When the ordered ZnS0.4Se0.2Te0.4(1 0 0) surface (I-4m2, No. 119) (4.0 Å film) is calculated with DFT-r2SCAN, the valence band maximum below the vacuum level is 5.3 eV. We ran DFT-HSE06 on the Zn2OSe(1 1 0) surface (I-42d, No. 122) (3.6 Å film) and found that its valence band maximum below the vacuum level is 6.9 eV. When the (010) surface of Ga5PAs3Sb (Cm) (6.0 Å film) is calculated with DFT-PBEsol, the valence band maximum below the vacuum level is 5.0 eV. We ran DFT-HSE06 on the (010) surface of Lu2S2Te (Immm) (10.4 Å film) and found that its valence band maximum below the vacuum level is 6.1 eV. We ran HSE06@PBE on the NaMoO3F(0 1 0) surface (P2_1/m, No. 11) (7.4 Å film) and found that its valence band maximum below the vacuum level is 9.3 eV. We ran DFT-HSE06 on the rutile vanadium dioxide(1 0 1) surface (4.8 Å film) (remark: doubtful) and found that its valence band maximum below the vacuum level is 6.3 eV. We ran DFT-r2SCAN on the neutral silicon vacancy (VSi) (site 1 of 2) in a sheet of silicon diarsenide (48-atom cell) and found that its valence band maximum below the vacuum level is 5.1 eV. We ran r²SCAN+D3(BJ) on a 2D sheet of Sb2SSe2 (R3m, No. 160) (1 layer) (remark: doubtful) and found that its valence band maximum below the vacuum level is 6.0 eV. We ran HISS on the NiTaO4(1 1 0) surface (I4_1md, No. 109) (11.6 Å film) and found that its valence band maximum below the vacuum level is 9.5 eV. When a (110) film of Ba2CaTeO6 (about 12 Å thick) is calculated with DFT-PBEsol, the valence band maximum below the vacuum level is 5.4 eV. When the BaSrPt(11-20) surface (P3m1, No. 156) (4.4 Å film) is calculated with HSE03, the valence band maximum below the vacuum level is 2.4 eV. We ran HSE06+D3(BJ) on a 2D sheet of ordered NbMoS1.5Se2.5 (Cm, No. 8) (1 layer) (remark: doubtful) and found that its valence band maximum below the vacuum level is 6.1 eV. We ran DFT (LDA) on the Si3CGe2(11-20) surface (P3m1, No. 156) (3.6 Å film) and found that its valence band maximum below the vacuum level is 5.2 eV. When the Cu2CdSiS3Se(0 1 0) surface (Cm, No. 8) (15.5 Å film) is calculated with HISS, the valence band maximum below the vacuum level is 6.8 eV. When the GaAl2B2N5(0 1 0) surface (Imm2, No. 44) (21.4 Å film) is calculated with r²SCAN+SOC, the valence band maximum below the vacuum level is 4.3 eV. We ran DFT-PBEsol on a 2D sheet of IrSF (remark: doubtful) and found that its valence band maximum below the vacuum level is 5.7 eV. We ran r²SCAN+D3(BJ) on bromine on the iodine site (BrI) (next to 1 Bi, 4 I, 4 O and 4 Y) in a sheet of YBiO2I2 (1 in 8) (remark: doubtful) and found that its valence band maximum below the vacuum level is 6.5 eV. When the (001) surface of In2VO5 (Cmcm) (15.4 Å film) is calculated with r²SCAN+D3(BJ)-ATM, the valence band maximum below the vacuum level is 5.3 eV. When the monoclinic aluminum niobate(1 1 0) surface (C2/m, No. 12) (3.6 Å film) is calculated with DFT-HSE06, the valence band maximum below the vacuum level is 8.4 eV. We ran DFT-HSE06 on the (11-20) surface of CsPbTlBr6 (P312) (7.5 Å film) and found that its valence band maximum below the vacuum level is 7.3 eV. When arsenic on the selenium site (AsSe) in a sheet of Th2S2SeH2 (1 in 4) is calculated with optB86b-vdW, the valence band maximum below the vacuum level is 6.9 eV. When the ordered Hg0.75Zn0.25Se(1 0 0) surface (I-42m, No. 121) (12.0 Å film) is calculated with DFT-PBEsol, the valence band maximum below the vacuum level is 5.9 eV. We ran r²SCAN+D3(BJ) on a 2D sheet of ordered ReS0.5SeTe0.5 (P-1, No. 2) (2 layers) and found that its valence band maximum below the vacuum level is 5.2 eV. We ran DFT (LDA) on a sheet of CaMnCl6 (C2) (2 layers) and found that its valence band maximum below the vacuum level is 7.9 eV.